mBEEF run on Ag2ZnSiS4 (space group Pmn21) finished: ΔHf = -0.57 eV/atom
GGA-PBEsol run on orthorhombic MgSc₂O₄ (space group No. 63) finished: ΔHf = -3.28 eV/atom
r2SCAN+D3(BJ)-ATM run on trigonal Si₃P₄ (space group No. 159) (remark: doubtful: it includes the strain energy of another functional's geometry) finished: ΔHf = -0.04 eV/atom
SevenNet-l3i5 (machine-learned potential) run on monoclinic CdGaBiTe₂Se₂ (space group No. 5) finished: ΔHf = -0.27 eV/atom
r²SCAN run on hexagonal ZrWC (space group No. 189) finished: ΔHf = 0.06 eV/atom
PET-MAD-S 1.6 (machine-learned potential) run on Mo2SiGe3 (space group Amm2) finished: ΔHf = -0.16 eV/atom
r2SCAN+rVV10 run on HfNbPtS6 (space group P3m1) finished: ΔHf = -1.20 eV/atom
MACE-MPA-0 (machine-learned potential) run on cubic Hf₂Ir₆C (space group No. 225) finished: ΔHf = -0.66 eV/atom
HSE06 run on TiZr3S5Se3 (space group P3m1) (remark: doubtful: it includes the strain energy of another functional's geometry) finished: ΔHf = -1.57 eV/atom
r²SCAN run on trigonal BaSr (space group No. 164) finished: ΔHf = 0.03 eV/atom
r2SCAN+rVV10 run on rhombohedral CdHgTe₂ (space group No. 160) finished: ΔHf = -0.33 eV/atom
GGA-PBEsol run on rhombohedral Cd₂Mg₃SSe₄ (space group No. 160) finished: ΔHf = -0.97 eV/atom
OFR2 run on tetragonal Li₂CdSiSe₄ (space group No. 82) finished: ΔHf = -0.86 eV/atom
SevenNet-l3i5 (machine-learned potential) run on rhombohedral SrMgAl₂ (space group No. 160) finished: ΔHf = -0.16 eV/atom
r²SCAN run on TaRu2Al3 (space group P4mm) finished: ΔHf = -0.61 eV/atom
GGA-PBEsol run on orthorhombic La₂ZnSn (space group No. 25) finished: ΔHf = -0.54 eV/atom
PET-OMat-S (machine-learned potential) run on monoclinic Zn₃BiI₃ (space group No. 6) finished: ΔHf = -0.41 eV/atom
vdW-DF2 run on rhombohedral Cd₃ZnSeTe₃ (space group No. 160) finished: ΔHf = -0.50 eV/atom
optB86b-vdW run on monoclinic Te₄AsP₃Se₂ (space group No. 8) finished: ΔHf = 0.05 eV/atom
LDA run on monoclinic Au₂Ga₂Se₃Te (space group No. 5) (remark: doubtful: it includes the strain energy of another functional's geometry) finished: ΔHf = -0.23 eV/atom
GGA-PBEsol run on tetragonal BeCdGe₂As₄ (space group No. 121) finished: ΔHf = -0.07 eV/atom
optB86b-vdW run on SrMgZn2H8 (space group Cmmm) (remark: doubtful: it includes the strain energy of another functional's geometry) finished: ΔHf = -0.05 eV/atom
TPSS run on rhombohedral YNi₂Zn (space group No. 166) finished: ΔHf = -0.35 eV/atom
r²SCAN run on Ru2IrAg (space group Pmmm) (remark: doubtful: it includes the strain energy of another functional's geometry) finished: ΔHf = 0.39 eV/atom